crystal, symmetry, case, theory, remark, result
tetragonal SrTiO3, I4/mcm, "Tc on Ti's site, charge -1, spin 1, about C2h symmetry, nucleus: O with 1 Ti at 1.86 Å, 1 Tc at 2.02 Å and 4 Sr at 2.75 to 2.80 Å, 2.02 Å from the atom with the most spin, mean of 2 alike", r2SCAN on HSE06 geometries, some of the distortion may be the host's own; in a test radical the isotropic part was over 25% off the all-electron value, isotropic ¹⁷O hyperfine coupling a -2.35 MHz; axial ¹⁷O hyperfine coupling b (A∥ = a + 2b) 2.05 MHz
reaction Co(cyclo[C(CHCH3)CHCHCHCH])(EtCp)* → Co(EtCp)* + cyclo[C(CHCH3)CHCHCHCH]* on Co(0001), -, -, r2SCAN+rVV10//rev-vdW-DF2, "the same calculation in rev-vdW-DF2 missed its lab check; its magnetic state may differ from rev-vdW-DF2's; an adsorbate's ring lies on the surface, and has nearly left its metal", activation barrier from the adsorbed reactant 0.62 eV
a shorted capacitor of wurtzite AlN (0001) between CoAl(110) electrodes, -, "8 cation planes thick, CsCl-type CoAl strained to fit the film, abrupt single-domain model, polarized from bottom to top, with one N vacancy in the outermost layer at the top interface, one per 42 Å², neutral cell, planes counted from the interface that the polarization points away from", r2SCAN+rVV10, not checked against measurements, mean cation Bader charge in cation plane 7 2.26 e; mean cation Bader charge in cation plane 8 2.03 e
"SiH3SiH2SiH2 adsorbed on the Cl-precovered (8.5 nm⁻²), Co/Si-terminated CoSi(100) surface", -, 1.17 nm² cell, rev-vdW-DF2, "this method missed its lab check on clean surfaces; the surface itself rearranges; the layer rearranges into a higher form than its reference, and a lower one may exist; an adsorbate has partly split; an adsorbed state may be short-lived; the clean surface was searched harder than the layer", change in adsorption energy from the clean surface (positive if weaker) 3.87 eV
silicon-I, -, "Ni-Ga pair (Ni_i–Ga_Si), charge 0, spin 1/2, about Cs symmetry, nucleus: Ni with 5 Si at 2.31 to 2.36 Å and 1 Ga at 2.37 Å, part of the defect and with the most spin", DFT-HSE06, not checked against measurements, quadrupole coupling eQVzz/h of ⁶¹Ni -23.0 MHz; field-gradient asymmetry η 0.19
CN* dissociation to C* and N* on the Co/Si termination of CoSi2(110), -, -, harmonic transition-state theory on r2SCAN+rVV10//rev-vdW-DF2, the same calculation in rev-vdW-DF2 missed its lab check on barriers, "log10 of the forward rate constant in s⁻¹ (200 °C) -3.9; log10 of the forward rate constant in s⁻¹ (300 °C) -1.0; log10 of the forward rate constant in s⁻¹ (400 °C) 1.0; log10 of the backward rate constant in s⁻¹ (300 °C, per site at unit coverages) 1.5"
zincblende gallium arsenide, -, "W interstitial (W_i), net spin 2 μB at charge +2 and 1 μB at charge +1", DD-r2SCAN, -, mass-weighted displacement ΔQ between the charge states (+2/+1) 2.93 amu^½ Å; largest displacement of an atom between the charge states (+2/+1) 0.13 Å
intermediate in the aqueous cleavage of the Si-N bond of Si(OH)3-NHSiH3 (a cluster model of silicon nitride) by OH⁻, -, "no further explicit waters, etchant at 1 mol/L, associative path; at this point: adduct", ωB97M-V/SMD//B3LYP-D4, -, Si-N Wiberg bond order (bond to the leaving group) 0.71; intrinsic atomic orbital charge on the central Si 1.82 e; intrinsic atomic orbital charge on the leaving N -1.19 e
ZnF2(110) facet, -, "ligand transfer F* + AlCl(CH3)2 → CH3* + AlFCl(CH3), which hands CH3 to a top Zn atom (originally bonded to 5 F), 1.65 nm² cell", rev-vdW-DF2//r2SCAN+rVV10, not checked against measurements, energy of the most strongly bound state found (relative to the separated reactants) -2.34 eV; reaction energy (from the most strongly bound state found to the separated products) 2.47 eV
AlN(0001) with Al on-top site coverages θ(OH) = 0.75 and θ(H2O) = 0.25, -, "band of the O-H stretch of OH bonded to Al (one mode per cell), 1.0 nm² cell", DFT-PBEsol, the slab has an unscreened polarization field, harmonic wavenumber 3695 cm-1
amorphous SiO2 slab bearing 4.1 OH per square nanometer of surface, -, "band of the O-H stretch of hydrogen-bonded OH bonded to Si (2 modes per cell) at the reacting site before the step O-H* + O-MoOCl3* → (O)2MoOCl2* + HCl (earlier: MoOCl4 binds at O-H and loses Cl as HCl), 1.5 nm² cell", r2SCAN+rVV10, "not checked against measurements; one small patch, and a learned potential made the glass", "infrared intensity (per cell, field normal to the surface) 140 km/mol"
IrO2 (iridium oxide), "P4_2/mnm, No. 136", Ge-on-O substitution (GeO), PBEsol on r2SCAN geometries, not checked against measurements, solution energy (against bulk Ge and O2) 5.33 eV
F_i at the NiAl(110)/2L-graphene commensurate interface, -, "one solute atom per 1.04 nm², matched at 9:20 surface cells, rotated by 30°, graphene strained by 0.8% and -1.2%", rev-vdW-DF2, "the same calculation in r2SCAN missed its lab check; an idealized interface, with no sites tried inside the graphene", Rice-Wang change in the work of separation per solute atom (negative if embrittling) (solute on the NiAl fracture surface) -0.31 eV
"HfO2 (monoclinic, (010) orientation) between TiN(001) electrode layers", -, Ti atom (bonded to 4 N at 2.02 to 2.10 Å and 1 O at 2.35 Å; 2.2 Å from the defect's centre; in the electrode's outer plane) at an N vacancy (in the electrode's outer plane) in a stack, LAK ΔSCF on r2SCAN geometries, "atoms' shifts narrowly missed their lab check; one small model of the interface; the stack has a lower, rebuilt form", core-level Ti 2p binding-energy shift (relative to the same atom without the defect) -0.27 eV
gaseous SiClI3, -, name: chlorotriiodosilane, G0W0@ωB97X-D3(BJ)//ωB97X-D3(BJ), not checked against measurements, "binding energy of occupied level 8 (counted from the highest, with levels of like energy grouped) 21.5 eV; binding energy of occupied level 9 (counted from the highest, with levels of like energy grouped) 22.5 eV; binding energy of occupied level 10 (counted from the highest, with levels of like energy grouped) 26.0 eV"
SiO2/4H-SiC(11-20) interface, -, "O vacancy (charge 0; 2.2 Å into the amorphous SiO2 from the interface; nearest its centre are Si at 1.4 Å, Si at 1.5 Å and O at 2.3 Å) in a stack", PBEsol on HSE06 geometries, atoms' shifts narrowly missed their lab check; one small model of the interface, "initial-state O 1s binding-energy shift caused by the defect (one atom 3.2 Å from the defect's centre) 0.07 eV; initial-state O 1s binding-energy shift caused by the defect (one atom 3.3 Å from the defect's centre) 0.05 eV; initial-state O 1s binding-energy shift caused by the defect (one atom 3.5 Å from the defect's centre) 0.00 eV; initial-state Si 2p binding-energy shift caused by the defect (one atom 3.7 Å from the defect's centre) 0.00 eV; initial-state Si 2p binding-energy shift caused by the defect (mean over 2 atoms 3.8 Å from the defect's centre, the lower in value of 2 sorts there) -0.05 eV; initial-state Si 2p binding-energy shift caused by the defect (one atom 3.8 Å from the defect's centre, the higher in value of 2 sorts there) 0.03 eV"